compound & case & theory & remark & result \\
\hline
β-Si3N4(0001) (NH2: 6.0 nm⁻², NH: 6.0 nm⁻²) & etch step (*N)2SiF2 + CHF3(g) → (*N)SiF3 + *N(CHF2) (CHF3 breaking the Si-N back bond; once the site has reacted with 1 HF; the site also has a dative bond to *NH2), in-plane cell area of 1.50 nm² & transition-state theory on r2SCAN+rVV10 & this method missed its lab check on barriers & log10 of the rate of passage through the TS in s⁻¹ per free site from the gas-phase reactant at 1 Torr and 25 °C -42.3; log10 of the rate of passage through the TS in s⁻¹ per free site from the gas-phase reactant at 1 Torr and 250 °C -23.8; log10 of the rate of passage through the TS in s⁻¹ per free site from the gas-phase reactant at 1 Torr and 600 °C -13.7; log10 of the rate constant in s⁻¹ for reaction from the adsorbed state at 25 °C -39.6; log10 of the rate constant in s⁻¹ for reaction from the adsorbed state at 250 °C -17.9; log10 of the rate constant in s⁻¹ for reaction from the adsorbed state at 600 °C -6.3 \\
otherwise clean InP(001)-2×4 with mixed dimers & reaction H2(g) + Cl* → H* + HCl(g) (exchange with a surface group; the molecule's H atom bonds to the surface group's Cl atom, and the rest of the molecule stays on the surface) at a surface In atom, a neighbouring P bears H, 2.77 nm² cell & transition-state theory on RPBE//r2SCAN+rVV10 & not checked against measurements & log rate (base 10, s⁻¹ per free site) with the gas at 1 Torr as the initial state, at 400 °C -7.1; log rate (base 10, s⁻¹ per free site) with the gas at 1 Torr as the initial state, at 550 °C -5.1; log rate (base 10, s⁻¹ per free site) with the gas at 1 Torr as the initial state, at 700 °C -3.6 \\
α-cristobalite SiO2(101) surface with 4.9 single silanol groups/nm² & reaction O-As(NMe2)2* + H2O → O-As(NMe2)(OH)* + HNMe2 (co-reactant's ligand exchange; following O-H* + As(NMe2)3 → O-As(NMe2)2* + HNMe2; the grafted As is bonded to one O of the surface), simulation cell of area 1.63 nm² & transition-state theory on HSE06-D3(BJ)//r2SCAN+rVV10 & r2SCAN+rVV10 missed its lab check on barriers & lg(r/s⁻¹) per vacant site for reaction from the gas phase at 100 °C and 1 Torr -5.0; lg(r/s⁻¹) per vacant site for reaction from the gas phase at 200 °C and 1 Torr -3.6; lg(r/s⁻¹) per vacant site for reaction from the gas phase at 300 °C and 1 Torr -2.6; lg(r/s⁻¹) per vacant site for reaction from the gas phase at 400 °C and 1 Torr -1.9; log10 of the rate constant (s⁻¹) for reaction from the adsorbed state at 100 °C -3.9; log10 of the rate constant (s⁻¹) for reaction from the adsorbed state at 200 °C -0.4 \\
Ge(111) with each top-layer Ge atom bearing one H & reaction Ge-H* + InMe3 → Ge-InMe2* + CH4 (ligand exchange on a hydrogen-ended surface), surface supercell of 1.25 nm² & transition-state theory on RPBE//r2SCAN+rVV10 & not checked against measurements & log rate (base 10, s⁻¹ per free site) with the gas at 1 Torr as the initial state, at 100 °C -17.8; log rate (base 10, s⁻¹ per free site) with the gas at 1 Torr as the initial state, at 200 °C -14.0; log rate (base 10, s⁻¹ per free site) with the gas at 1 Torr as the initial state, at 300 °C -11.5; log rate (base 10, s⁻¹ per free site) with the gas at 1 Torr as the initial state, at 400 °C -9.8 \\
otherwise H-terminated Si(001)-(2×1) & reaction SiHCl3(g) → SiHCl2* + Cl* (dissociative adsorption; SiHCl2 goes to the P atom and Cl to the Si atom) at the two atoms of one dimer (bare Si and bare P), surface supercell of 2.36 nm² & transition-state theory on rev-vdW-DF2//r2SCAN+rVV10 & r2SCAN+rVV10 missed its lab check on barriers & log rate (base 10, s⁻¹ per free site) with the gas at 1 Torr as the initial state, at 400 °C -1.2; log rate (base 10, s⁻¹ per free site) with the gas at 1 Torr as the initial state, at 600 °C -0.7; log rate (base 10, s⁻¹ per free site) with the gas at 1 Torr as the initial state, at 800 °C -0.4; log rate (base 10, s⁻¹ per free site) with the gas at 1 Torr as the initial state, at 1000 °C -0.1; log10 of the rate constant in s⁻¹ from the adsorbed state at 400 °C 7.5; log10 of the rate constant in s⁻¹ from the adsorbed state at 600 °C 8.4 \\
surface-fluorinated wurtzite ZnO(10-10), θ(F) = 11.9 nm⁻² & ligand transfer F* + SiI4 → I* + SiFI3, which hands I to a top Zn atom (originally bonded to 4 F and 1 O), cell area 1.34 nm² & transition-state theory on RPBE//r2SCAN+rVV10 & r2SCAN+rVV10 missed its lab check on barriers; the surface is metastable, as it has a lower form & lg(r/s⁻¹) per free surface site at 150 °C, starting from the gas at a pressure of 1 Torr -15.5; lg(r/s⁻¹) per free surface site at 250 °C, starting from the gas at a pressure of 1 Torr -12.6; lg(r/s⁻¹) per free surface site at 350 °C, starting from the gas at a pressure of 1 Torr -10.5 \\
4H-SiC(0001) with every top-layer Si capped by one H & reaction Si-H* + WF6 → Si-WF5* + HF (ligand exchange on a hydrogen-ended surface), simulation cell of area 0.98 nm² & transition-state theory on HSE06-D3(BJ)//r2SCAN+rVV10 & not checked against measurements; a lower path may exist; on the hexagonally stacked one of this polytype's two terraces & lg(r/s⁻¹) per vacant site for reaction from the gas phase at 100 °C and 1 Torr -34.7; lg(r/s⁻¹) per vacant site for reaction from the gas phase at 200 °C and 1 Torr -26.9; lg(r/s⁻¹) per vacant site for reaction from the gas phase at 300 °C and 1 Torr -21.9; lg(r/s⁻¹) per vacant site for reaction from the gas phase at 400 °C and 1 Torr -18.3; log10 of the rate constant (s⁻¹) for reaction from the adsorbed state at 100 °C -27.6; log10 of the rate constant (s⁻¹) for reaction from the adsorbed state at 200 °C -19.2 \\
(2×1) phase of Cl-covered Ge(001) & reaction GeCl2(g) + Cl* → GeCl3* (insertion in a surface bond) at a surface Sn atom next to Ge, surface supercell of 2.56 nm² & transition-state theory on RPBE//r2SCAN+rVV10 & not checked against measurements & log rate (base 10, s⁻¹ per free site) with the gas at 1 Torr as the initial state, at 300 °C -6.9; log rate (base 10, s⁻¹ per free site) with the gas at 1 Torr as the initial state, at 400 °C -5.7; log rate (base 10, s⁻¹ per free site) with the gas at 1 Torr as the initial state, at 500 °C -4.8 \\
hydroxylated monoclinic HfO2(-111), with 2.3 terminal OH and 2.3 bridging OH per nm² & reaction O-Ti(OiPr)3* + H2O → O-Ti(OH)(OiPr)2* + iPrOH (co-reactant's ligand exchange; following O-H* + Ti(OiPr)4 → O-Ti(OiPr)3* + iPrOH; the grafted Ti is bonded to two O of the surface), 1.31 nm² cell & transition-state theory on rev-vdW-DF2//r2SCAN+rVV10 & r2SCAN+rVV10 missed its lab check on barriers; the barrier may be largely the molecule's release from another site & log rate (base 10, s⁻¹ per free site) with the gas at 1 Torr as the initial state, at 300 °C -1.4; log rate (base 10, s⁻¹ per free site) with the gas at 1 Torr as the initial state, at 400 °C -0.9; log10 of the rate constant in s⁻¹ from the adsorbed state at 100 °C -6.1; log10 of the rate constant in s⁻¹ from the adsorbed state at 200 °C -2.1; log10 of the rate constant in s⁻¹ from the adsorbed state at 300 °C 0.4; log10 of the rate constant in s⁻¹ from the adsorbed state at 400 °C 2.3 \\
bare a-InGaZnO4 & etch step CHF3(g) → CHF2 (on 1 O) + F (on 1 Ga), with the surface's O-Ga parted (CHF3 breaking its C-F bond), cell area 1.16 nm² & transition-state theory on HSE06-D3(BJ)//r2SCAN+rVV10 & not checked against measurements; a lower path may exist; one patch of a glass that a learned potential made & lg(r/s⁻¹) per free surface site at 25 °C, starting from the gas at a pressure of 1 Torr -24.6; lg(r/s⁻¹) per free surface site at 250 °C, starting from the gas at a pressure of 1 Torr -13.0; lg(r/s⁻¹) per free surface site at 600 °C, starting from the gas at a pressure of 1 Torr -6.6; log10 of the rate constant (s⁻¹) from the adsorbed state at 25 °C -23.4; log10 of the rate constant (s⁻¹) from the adsorbed state at 250 °C -7.8; log10 of the rate constant (s⁻¹) from the adsorbed state at 600 °C 0.6 \\
clean Ir(111) surface & etch step CH3Cl(g) → CH3 (on 1 Ir) + Cl (on 3 Ir) (CH3Cl breaking its C-Cl bond), cell area 1.02 nm² & transition-state theory on rev-vdW-DF2//r2SCAN+rVV10 & not checked against measurements; a lower path may exist & lg(r/s⁻¹) per free surface site at 25 °C, starting from the gas at a pressure of 1 Torr -8.8; lg(r/s⁻¹) per free surface site at 250 °C, starting from the gas at a pressure of 1 Torr -3.9; lg(r/s⁻¹) per free surface site at 600 °C, starting from the gas at a pressure of 1 Torr -1.0; log10 of the rate constant (s⁻¹) from the adsorbed state at 25 °C -6.0; log10 of the rate constant (s⁻¹) from the adsorbed state at 250 °C 2.3; log10 of the rate constant (s⁻¹) from the adsorbed state at 600 °C 6.7 \\
clean InSb (110) facet & reaction PH3(g) → PH2* + H* (dissociative adsorption; PH2 goes to the In atom and H to the Sb atom) at two bonded surface atoms (bare In and bare Sb), surface supercell of 1.80 nm² & transition-state theory on r2SCAN+rVV10 & this method missed its lab check on barriers & log rate (base 10, s⁻¹ per free site) with the gas at 1 Torr as the initial state, at 300 °C -4.6; log rate (base 10, s⁻¹ per free site) with the gas at 1 Torr as the initial state, at 400 °C -3.5; log rate (base 10, s⁻¹ per free site) with the gas at 1 Torr as the initial state, at 500 °C -2.7; log10 of the rate constant in s⁻¹ from the adsorbed state at 300 °C -0.1; log10 of the rate constant in s⁻¹ from the adsorbed state at 400 °C 1.7; log10 of the rate constant in s⁻¹ from the adsorbed state at 500 °C 3.0 \\
otherwise H-terminated Si(001)-(2×1) & reaction Si4H10(g) → Si2H5* + Si2H5* (dissociative adsorption) at the two atoms of one dimer (bare Si and bare Si), surface supercell of 2.36 nm² & transition-state theory on HSE06-D3(BJ)//r2SCAN+rVV10 & r2SCAN+rVV10 missed its lab check on barriers; a lower path may exist & log rate (base 10, s⁻¹ per free site) with the gas at 1 Torr as the initial state, at 400 °C 3.1; log rate (base 10, s⁻¹ per free site) with the gas at 1 Torr as the initial state, at 600 °C 2.5; log rate (base 10, s⁻¹ per free site) with the gas at 1 Torr as the initial state, at 800 °C 2.1; log rate (base 10, s⁻¹ per free site) with the gas at 1 Torr as the initial state, at 1000 °C 1.9; log10 of the rate constant in s⁻¹ from the adsorbed state at 400 °C 8.6; log10 of the rate constant in s⁻¹ from the adsorbed state at 600 °C 9.7 \\
H/GaN(000-1) & reaction GeH4(g) + H* → GeH3* + H2(g) (exchange with a surface group; the molecule's Ge atom gives one of its own H atoms to the leaving group, and takes the surface's) at a surface N atom, H coverage of 3/4 monolayer, surface supercell of 1.05 nm² & transition-state theory on RPBE//r2SCAN+rVV10 & not checked against measurements; a lower path may exist & log rate (base 10, s⁻¹ per free site) with the gas at 1 Torr as the initial state, at 700 °C -7.2; log rate (base 10, s⁻¹ per free site) with the gas at 1 Torr as the initial state, at 900 °C -4.6; log rate (base 10, s⁻¹ per free site) with the gas at 1 Torr as the initial state, at 1100 °C -2.7 \\
hydroxyl-terminated β-Ga2O3(010), 5.8 terminal OH and 5.8 bridging OH per nm² & reaction O-Sn(OMe)3* + H2O → O-Sn(OH)(OMe)2* + MeOH (co-reactant's ligand exchange; following O-H* + Sn(OMe)4 → O-Sn(OMe)3* + MeOH; the grafted Sn is bonded to two O and one OH of the surface), surface supercell of 1.37 nm² & transition-state theory on HSE06-D3(BJ)//r2SCAN+rVV10 & r2SCAN+rVV10 missed its lab check on barriers & log rate (base 10, s⁻¹ per free site) with the gas at 1 Torr as the initial state, at 100 °C -5.5; log rate (base 10, s⁻¹ per free site) with the gas at 1 Torr as the initial state, at 200 °C -4.1; log rate (base 10, s⁻¹ per free site) with the gas at 1 Torr as the initial state, at 300 °C -3.1; log rate (base 10, s⁻¹ per free site) with the gas at 1 Torr as the initial state, at 400 °C -2.4; log10 of the rate constant in s⁻¹ from the adsorbed state at 100 °C -2.9; log10 of the rate constant in s⁻¹ from the adsorbed state at 200 °C 0.3 \\
clean In0.5Ga0.5As (110) facet & reaction AsH3(g) → AsH2* + H* (dissociative adsorption; AsH2 goes to the Ga atom and H to the As atom) at two bonded surface atoms (bare Ga and bare As), surface supercell of 1.46 nm² & transition-state theory on r2SCAN+rVV10 & this method missed its lab check on barriers; one random arrangement of the alloy & log rate (base 10, s⁻¹ per free site) with the gas at 1 Torr as the initial state, at 400 °C -1.2; log rate (base 10, s⁻¹ per free site) with the gas at 1 Torr as the initial state, at 550 °C -0.4; log rate (base 10, s⁻¹ per free site) with the gas at 1 Torr as the initial state, at 700 °C 0.2; log10 of the rate constant in s⁻¹ from the adsorbed state at 400 °C 4.7; log10 of the rate constant in s⁻¹ from the adsorbed state at 550 °C 6.1; log10 of the rate constant in s⁻¹ from the adsorbed state at 700 °C 7.1 \\
hydroxylated bixbyite In2O3(111), OH_br density = 3.4 nm⁻² (br = bridging) & reaction O-SnI3* + H2O → O-SnI2(OH)* + HI (co-reactant's ligand exchange; following O-H* + SnI4 → O-SnI3* + HI; the grafted Sn is bonded to one O and one OH of the surface), surface supercell of 1.78 nm² & transition-state theory on HSE06-D3(BJ)//r2SCAN+rVV10 & r2SCAN+rVV10 missed its lab check on barriers; a higher saddle may lie on the way; a lower path may exist; the barrier may be largely the molecule's release from another site; the products lie above the transition state & log rate (base 10, s⁻¹ per free site) with the gas at 1 Torr as the initial state, at 200 °C -3.3; log rate (base 10, s⁻¹ per free site) with the gas at 1 Torr as the initial state, at 300 °C -2.3; log rate (base 10, s⁻¹ per free site) with the gas at 1 Torr as the initial state, at 400 °C -1.5; log10 of the rate constant in s⁻¹ from the adsorbed state at 100 °C -6.9; log10 of the rate constant in s⁻¹ from the adsorbed state at 200 °C -2.6; log10 of the rate constant in s⁻¹ from the adsorbed state at 300 °C 0.2 \\
hydroxylated α-Al2O3(0001) (15.3 bridging OH nm⁻²) & reaction O-H* + SiMeCl3 → O-SiMeCl2* + HCl (first ligand exchange), simulation cell of area 1.37 nm² & transition-state theory on rev-vdW-DF2//r2SCAN+rVV10 & r2SCAN+rVV10 missed its lab check on barriers & lg(r/s⁻¹) per vacant site for reaction from the gas phase at 100 °C and 1 Torr -7.1; lg(r/s⁻¹) per vacant site for reaction from the gas phase at 200 °C and 1 Torr -5.5; lg(r/s⁻¹) per vacant site for reaction from the gas phase at 300 °C and 1 Torr -4.4; lg(r/s⁻¹) per vacant site for reaction from the gas phase at 400 °C and 1 Torr -3.6; log10 of the rate constant (s⁻¹) for reaction from the adsorbed state at 100 °C -1.1; log10 of the rate constant (s⁻¹) for reaction from the adsorbed state at 200 °C 1.7 \\
clean GaSb (110) facet & reaction Al(CH3)3(g) → Al(CH3)2* + CH3* (dissociative adsorption; Al(CH3)2 goes to the Sb atom and CH3 to the Ga atom) at two bonded surface atoms (bare Ga and bare Sb), surface supercell of 1.58 nm² & transition-state theory on RPBE//r2SCAN+rVV10 & r2SCAN+rVV10 missed its lab check on barriers & log rate (base 10, s⁻¹ per free site) with the gas at 1 Torr as the initial state, at 400 °C -3.3; log rate (base 10, s⁻¹ per free site) with the gas at 1 Torr as the initial state, at 550 °C -2.7; log rate (base 10, s⁻¹ per free site) with the gas at 1 Torr as the initial state, at 700 °C -2.3 \\
diamond(111), with one F on each top C atom & etch step (*C)3CF + HF(g) → (*C)2CF2 + *CH (HF breaking the C-C back bond), 0.88 nm² cell & transition-state theory on r2SCAN+rVV10 & this method missed its lab check on barriers & log10 of the rate of passage through the TS in s⁻¹ per free site from the gas-phase reactant at 1 Torr and 25 °C -162.3; log10 of the rate of passage through the TS in s⁻¹ per free site from the gas-phase reactant at 1 Torr and 250 °C -91.6; log10 of the rate of passage through the TS in s⁻¹ per free site from the gas-phase reactant at 1 Torr and 600 °C -54.0; log10 of the rate constant in s⁻¹ for reaction from the adsorbed state at 25 °C -155.8 \\
otherwise clean InN(10-10) & reaction H2O(g) + CH3* → OH* + CH4(g) (exchange with a surface group; the molecule's H atom bonds to the surface group's C atom, and the rest of the molecule stays on the surface) at a surface In atom, a neighbouring N bears H, 1.61 nm² cell & transition-state theory on r2SCAN+rVV10 & not checked against measurements & log rate (base 10, s⁻¹ per free site) with the gas at 1 Torr as the initial state, at 400 °C 3.5; log rate (base 10, s⁻¹ per free site) with the gas at 1 Torr as the initial state, at 550 °C 3.4; log rate (base 10, s⁻¹ per free site) with the gas at 1 Torr as the initial state, at 700 °C 3.3; log10 of the rate constant in s⁻¹ from the adsorbed state at 400 °C 7.6; log10 of the rate constant in s⁻¹ from the adsorbed state at 550 °C 8.6; log10 of the rate constant in s⁻¹ from the adsorbed state at 700 °C 9.3 \\
InAs (001) (beta2(2x4) reconstruction, otherwise clean) & reaction H2(g) + CH3* → H* + CH4(g) (exchange with a surface group; the molecule's H atom bonds to the surface group's C atom, and the rest of the molecule stays on the surface) at a surface In atom at the trench's edge, neighbouring As capped by H, 2.96 nm² simulation cell & transition-state theory on rev-vdW-DF2//r2SCAN+rVV10 & not checked against measurements & log rate (base 10, s⁻¹ per free site) with the gas at 1 Torr as the initial state, at 400 °C -6.9; log rate (base 10, s⁻¹ per free site) with the gas at 1 Torr as the initial state, at 550 °C -5.1; log rate (base 10, s⁻¹ per free site) with the gas at 1 Torr as the initial state, at 700 °C -3.9 \\
bare Al(111) & reaction B2H6 → H* + B2H5* (dissociative adsorption), 1.10 nm² cell & transition-state theory on r2SCAN+rVV10 & this method missed its lab check on barriers & log rate (base 10, s⁻¹ per free site) with the gas at 1 Torr as the initial state, at 100 °C -7.9; log rate (base 10, s⁻¹ per free site) with the gas at 1 Torr as the initial state, at 200 °C -5.7; log rate (base 10, s⁻¹ per free site) with the gas at 1 Torr as the initial state, at 300 °C -4.2; log rate (base 10, s⁻¹ per free site) with the gas at 1 Torr as the initial state, at 400 °C -3.1; log10 of the rate constant in s⁻¹ from the adsorbed state at 100 °C -0.8; log10 of the rate constant in s⁻¹ from the adsorbed state at 200 °C 1.9 \\
CuCl surface with (110) orientation & ligand transfer Cl* + SiI(CH3)3 → I* + SiCl(CH3)3, which hands I to a top Cu atom (originally bonded to 3 Cl), cell area 1.60 nm² & transition-state theory on RPBE//r2SCAN+rVV10 & r2SCAN+rVV10 missed its lab check on barriers; the whole slab distorted, so it may not be the real surface & lg(r/s⁻¹) per free surface site at 150 °C, starting from the gas at a pressure of 1 Torr -18.1; lg(r/s⁻¹) per free surface site at 250 °C, starting from the gas at a pressure of 1 Torr -14.6; lg(r/s⁻¹) per free surface site at 350 °C, starting from the gas at a pressure of 1 Torr -12.2 \\
clean GaAs (110) facet & reaction CCl4(g) → CCl3* + Cl* (dissociative adsorption; CCl3 goes to the As atom and Cl to the Ga atom) at two bonded surface atoms (bare Ga and bare As), surface supercell of 1.35 nm² & transition-state theory on RPBE//r2SCAN+rVV10 & r2SCAN+rVV10 missed its lab check on barriers & log rate (base 10, s⁻¹ per free site) with the gas at 1 Torr as the initial state, at 400 °C -3.8; log rate (base 10, s⁻¹ per free site) with the gas at 1 Torr as the initial state, at 550 °C -2.5; log rate (base 10, s⁻¹ per free site) with the gas at 1 Torr as the initial state, at 700 °C -1.7 \\
TiN(111) surface with every next-layer N site occupied by NH & reaction N-TiCl3* + N2H4 → N-TiCl2(NHNH2)* + HCl (co-reactant's ligand exchange; following N-H* + TiCl4 → N-TiCl3* + HCl; the grafted Ti is bonded to one N and two NH of the surface), surface supercell of 0.93 nm² & transition-state theory on rev-vdW-DF2//r2SCAN+rVV10 & r2SCAN+rVV10 missed its lab check on barriers; the products lie above the transition state & log rate (base 10, s⁻¹ per free site) with the gas at 1 Torr as the initial state, at 200 °C -3.3; log rate (base 10, s⁻¹ per free site) with the gas at 1 Torr as the initial state, at 300 °C -2.3; log rate (base 10, s⁻¹ per free site) with the gas at 1 Torr as the initial state, at 400 °C -1.6; log10 of the rate constant in s⁻¹ from the adsorbed state at 100 °C -5.7; log10 of the rate constant in s⁻¹ from the adsorbed state at 200 °C -1.7; log10 of the rate constant in s⁻¹ from the adsorbed state at 300 °C 0.9 \\
bare monoclinic WO3(001) & reaction NH3 → NH2* + H* (dissociative adsorption), 1.08 nm² cell & transition-state theory on rev-vdW-DF2//r2SCAN+rVV10 & r2SCAN+rVV10 missed its lab check on barriers; the saddle may be that of another motion & log rate (base 10, s⁻¹ per free site) with the gas at 1 Torr as the initial state, at 400 °C -2.4; log10 of the rate constant in s⁻¹ from the adsorbed state at 100 °C -12.3; log10 of the rate constant in s⁻¹ from the adsorbed state at 200 °C -7.0; log10 of the rate constant in s⁻¹ from the adsorbed state at 300 °C -3.4; log10 of the rate constant in s⁻¹ from the adsorbed state at 400 °C -0.9 \\